Simulation summary

Within PBEsol+SOC, B2 LiI (remark: doubtful: it includes the strain energy of another functional's geometry) is found to have an E − E_rocksalt of 268.2 meV/atom.